{"compound": "the gas-phase abstraction GeH4 + NH2 → GeH3 + NH3", "method": "transition-state theory with Eckart tunneling on CCSD(T)//ωB97X-D3(BJ)", "remark": "this method's rates of abstraction were about tenfold off measurements; its basis overbinds saddles with such heavy atoms, so the barrier is probably too low", "base-10 logarithm of the limiting high-pressure rate constant k∞ in cm³ molecule⁻¹ s⁻¹ at 100 °C": -13.7, "base-10 logarithm of the limiting high-pressure rate constant k∞ in cm³ molecule⁻¹ s⁻¹ at 200 °C": -13.1, "base-10 logarithm of the limiting high-pressure rate constant k∞ in cm³ molecule⁻¹ s⁻¹ at 300 °C": -12.7, "base-10 logarithm of the limiting high-pressure rate constant k∞ in cm³ molecule⁻¹ s⁻¹ at 400 °C": -12.4}